Formula & Symmetry & Method & Remark & E$_{f}$ [eV per atom] \\
\hline
cubic NaKInGaF$_{6}$ & F-43m & PBEsol & - & -2.6 \\
monoclinic B$_{3}$AlN$_{2}$As$_{2}$ & Cm & MS-PBEl & - & -0.2 \\
cubic Ti$_{6}$In$_{2}$N & Fm-3m & rev-vdW-DF2 & - & -0.6 \\
tetragonal RbMg$_{4}$P$_{2}$As & P4/mmm & LDA & - & -0.6 \\
tetragonal NbNi$_{2}$Si$_{2}$ & I4/mmm & PBEsol & - & -0.7 \\
trigonal Ba$_{3}$HfTi$_{2}$O$_{9}$ & P-3m1 & mBEEF & - & -3.5 \\
half-Heusler TiPtSn & F-43m & r²SCAN & - & -0.9 \\
rhombohedral Cd$_{4}$MgTe$_{5}$ & R3m & PBEsol & - & -0.5 \\
rhombohedral CsLi$_{2}$P & R-3m & AM05 & - & -0.5 \\
orthorhombic HfZrGe$_{2}$Sb$_{2}$ & Imma & HSE06 & - & -0.6 \\
monoclinic ScHfTi$_{2}$C$_{4}$ & P2/m & SevenNet-l3i5 (machine-learned potential) & - & -0.8 \\
orthorhombic NbVO$_{5}$ & Pnma & vdW-DF2 & doubtful: it includes the strain energy of another functional's geometry & -2.9 \\
tetragonal CuNbAl$_{2}$ & P4/mmm & OFR2 & - & -0.4 \\
triclinic Sr$_{3}$CaN$_{4}$H$_{2}$ & P1 & r2SCAN+SOC & doubtful: it includes the strain energy of another functional's geometry & -0.7 \\
tetragonal Cr$_{2}$Mn$_{3}$Al & P4/mmm & r²SCAN & - & 0.1 \\
D0a TaNi$_{3}$ & - & HSE06 & - & -0.3 \\
BeCd3Te4 & Cm & r2SCAN-L & - & -0.5 \\
triclinic SrAs$_{2}$Se$_{3}$S & P1 & r²SCAN & - & -0.8 \\
orthorhombic SrPd$_{2}$Pt$_{2}$Ag & Imm2 & HSE06 & - & -0.5 \\
tetragonal MgLa$_{4}$Ga & P4/mmm & AM05 & - & -0.2 \\
hexagonal Ti$_{4}$CdC$_{2}$P & P-6m2 & PBEsol & - & -0.9 \\
tetragonal In$_{3}$GaSb$_{4}$ & P-4m2 & PET-OMat-S (machine-learned potential) & - & -0.1 \\
NbBSe & R-3m & HSE06+D3(BJ) & - & -1.0 \\
tetragonal SrCo$_{2}$In$_{2}$ & I4/mmm & PBEsol & - & 0.0 \\